First-principles data

* monoclinic ordered In₀.₂₅Ga₀.₂₅Al₀.₅N (space group No. 8), (001)-plane biaxial strain: +1.6%: PET-OMAD-S+D3(BJ) (machine-learned potential) E_strain 5.691 meV per atom, ⟨σ∥⟩ (tension positive) 4.772 GPa
* tetragonal Y-Al compound Y₃Al₂ (space group No. 136), uniaxial strain ∥ [001]: +2.4%: DFT-LDA mean density of states in a window of roughly ±0.4 eV centred on EF 1.159 states/eV per atom, E_strain 3.207 meV per atom, uniaxial stress σ (positive in tension) 1.768 GPa
* Ba2AgSb (space group Fm-3m), +3% biaxial strain in the (001) plane, other dimensions held: SevenNet-l3i5 (machine-learned potential) (remark: without LO-TO splitting) ω_max(Γ) 71 cm⁻¹
* orthorhombic rubidium silver antimonide (Rb₂AgSb) (space group No. 63), (100)-plane biaxial strain: +0.8%: DFT-LDA theoretical minimum vertical band gap 1.129 eV
* monoclinic Pd-Ag-Au-Sn compound PdAg₃Au₂Sn₂ (space group No. 6): GGA-PBE volume per atom 18.8 Å³/atom
* tetragonal HfTi₂N₂O (space group No. 107), (001)-plane biaxial strain: -4.5%: PET-OMat-S (machine-learned potential) E_strain 88.80 meV per atom, ⟨σ∥⟩ (tension positive) -32.22 GPa
* LiIn (space group Fd-3m): r²SCAN mean density of states in a window of roughly ±0.2 eV centred on EF 0.133 states/eV per atom
* cubic Fe-Ga compound FeGa₄ (space group No. 229): GGA-PBE (remark: doubtful) E_f -0.12 eV atom⁻¹